First-principles data

RPBE gives Al substituting for Sc at the Al₃Sc(111)/N-terminated WC-type TaN(0001) coincidence interface (interface area per antisite atom 0.87 nm², commensurate at 1:4 surface cells, 0° twist, TaN strains -1.6% / -1.6%) (remark: not checked against measurements; an idealized interface, with no sites tried inside the TaN) a segregation energy from a substitutional site in bulk Al3Sc (negative if bound) (most stable site) of -0.81 eV.
HSE06 + transition-state theory with r²SCAN prefactors predicts that O-site vacancy in 1:2 In:Ga amorphous oxide (cation atomic ratio) (mean value over samples) (remark: a learned potential made the glass; not checked against measurements) has a log10 of the defect's diffusivity in cm²/s (charge +2, at 100 °C) of -20.9, a log10 of the defect's diffusivity in cm²/s (charge +2, at 200 °C) of -16.6, a log10 of the defect's diffusivity in cm²/s (charge +2, at 300 °C) of -13.9 and a log10 of the defect's diffusivity in cm²/s (charge +2, at 400 °C) of -12.0.
r²SCAN+rVV10 gives Sn ad-cluster of 4 atoms on Mo(110) (putative global minimum, unreacted with the surface) (remark: this method missed its lab check) a binding energy per atom against isolated adatoms (positive if bound) of 0.13 eV, an energy to detach one atom as an isolated adatom of 0.16 eV, a binding energy per atom against free atoms (positive if bound) of 4.78 eV and an energy to split into adsorbed clusters of 2 and 2 atoms of 0.11 eV.
PBEsol on HSE06 geometries gives Cu_Si in zinc-blende Si₀.₅Ge₀.₅ (an ordered alloy, charge 0, spin 1/2, about Cs symmetry, nucleus: Cu with 4 Ge at 2.33 to 2.39 Å, part of the defect, 2.39 Å from the atom with the most spin) (remark: transition-metal guests' couplings missed their lab check; not the lowest state that a search found; not HSE06's ground state; probably depends on the cell's size; a mean over unlike nuclei or directions; sensitive to the k-mesh; rough, as it's sensitive to the k-mesh; the orbital term is left out, and may be large) an axial ⁶³Cu hyperfine coupling b (A∥ = a + 2b) of 38.8 MHz.
r²SCAN+rVV10 predicts that the reaction O-H* + AlMe3 → O-AlMe2* + CH4 (AlMe3 = trimethylaluminium) on TiN(111), with a full layer of O in the places of the next N, and H on one O in three (0.93 nm² cell) has a H-C distance at the transition state (a bond that the reaction forms) of 1.41 Å, a Al-O distance at the transition state (a bond that the reaction forms) of 1.85 Å, a O-H distance at the transition state (a bond that the reaction breaks) of 1.19 Å, a Al-C distance at the transition state (a bond that the reaction breaks) of 2.13 Å, a lower bound on the transition state's imaginary frequency of 931 cm-1 and a zero-point correction to the transition-state energy (relative to the separated reactants) of -0.02 eV.
LAK on r²SCAN geometries gives an O atom (bonded to 1 In and 3 Zn; 3.10 Å from the defect) at an O vacancy holding one H (charge +1; as H on metal; the missing O was bonded to 2 Ga and 1 Zn; nearest metals Ga at 1.9 Å, Zn at 1.9 Å, Ga at 2.4 Å, Ga at 3.7 Å and Zn at 3.9 Å) in non-crystalline In–Ga–Zn oxide with [In]:[Ga]:[Zn] = 1:3:2 (remark: such values missed their lab check; a learned potential made the glass) a quadrupole coupling C_Q of ¹⁷O of -2.42 MHz.
r²SCAN molecular dynamics gives the recoil ejection of O from the surface of α-cristobalite SiO2(101) with 4.9 Si-CH3 per nm² (1.63 nm² slab at 0 K, O launched along the outward normal from 2.45 Å below the top atom, 2 bonds to substrate Si) (remark: not checked against measurements; from the kinematics of one elastic head-on hit from behind, so not a sputtering threshold) a minimum He ion energy to give the threshold recoil of 18.1 eV, a minimum Ne ion energy to give the threshold recoil of 11.8 eV, a minimum Ar ion energy to give the threshold recoil of 14.2 eV, a minimum Kr ion energy to give the threshold recoil of 21.6 eV, a minimum Xe ion energy to give the threshold recoil of 30.0 eV and a minimum electron energy to give the threshold recoil of 78.6 keV.
LC-ωPBE-D3(BJ)/SMD//B3LYP-D4 predicts that aqueous-phase Si–H hydrolysis by H2O in the Si(SiH₃)(OH)₂-H cluster model of Si (microsolvated by 3 additional waters, in pure water, associative channel) (remark: this method missed its lab check; in ωB97M-V/SMD it lies below a neighboring minimum, so is no barrier from that side) has a Gibbs energy of the first transition state relative to the separated reactants (Si-O forms and 2 H transfers, 25 °C) of 89.7 kJ/mol.
RPBE on r²SCAN geometries predicts that substitutional molybdenum on an tantalum site in a-Ta₂N (average over sites) (remark: not checked against measurements; a learned potential made the glass) has a substitution energy (against bulk Mo and bulk Ta) of 0.65 eV.
RPBE on r²SCAN+rVV10 geometries gives one Pd atom on defect-free freestanding single-layer 1T-PtSe₂ (remark: the same calculation in r2SCAN+rVV10 missed its lab check; may not be converged) an energy relative to the free atom (at the transition state for passing through) of 0.61 eV.
HSE06 ΔSCF on r²SCAN geometries gives Liᵢ in m-hafnium oxide (charge +1, atom: Hf with 7 O at 2.10 to 2.22 Å and 1 Li at 2.60 Å, 2.6 Å from the defect) (remark: such values missed their lab check, which had only other elements; the frozen core may make Hf's shifts 10 to 20% too large) a core-level Hf 4f binding-energy shift (relative to the perfect crystal) of 0.26 eV.
PBE0-D3(BJ) predicts that the gas-phase reaction ZrCl4 + NH3 → ZrCl3(NH2) + HCl (remark: not checked against measurements) has a reaction enthalpy at 298 K of 78.9 kJ/mol and a reaction entropy at 298 K and 1 bar of 31 J/(mol K).
HSE06 at r²SCAN's lattice predicts that C_O-Ta_Hf in ordered Hf₀.₅Zr₀.₅O₂ in Pc (C1-symmetry defect of charge -1 at a 4-fold coordinated oxygen site, polar orthorhombic structure with alternating (001) layers of hafnium and zirconium) has a bond length C-Ta (at the defect) of 1.935 Å.
DFT-r2SCAN predicts that amorphous Ta50C25N25 (remark: not checked against measurements; a learned potential made the glass) has a density of 13.26 g/cm³ and a rough bulk modulus of 240 GPa.
LAK on r²SCAN geometries predicts that GaN:Se (P6_3mc, N_Se = 9.2×10²⁰ cm⁻³, substitutional on 2.08% of the N sublattice) (periodic dopants in the neutral charge state, lattice vectors of the r2SCAN-relaxed undoped host, spin-orbit effects omitted) (remark: not checked against measurements) has a Fermi level above the conduction band edge (undoped host with as many electrons in rigid bands) of 1.134 eV and a density of states at the Fermi level (undoped host with as many electrons in rigid bands) of 1.7e+21 per eV per cm³.
DFT-HSE06 gives the polar Pca2₁ phase of ZrO₂ with 12.5 cat.% Lu and 12.5 cat.% Nb (zero stress, single Zr₂₄Lu₄Nb₄O₆₄ SQS, single domain, axis 1 ∥ long axis, axis 3 ∥ P (fluorite reference)) (remark: not checked against measurements) an elastic constant C11 of 276 GPa, an elastic constant C22 of 370 GPa, an elastic constant C33 of 369 GPa, an elastic constant C23 of 115 GPa, an elastic constant C13 of 71 GPa and an elastic constant C12 of 97 GPa.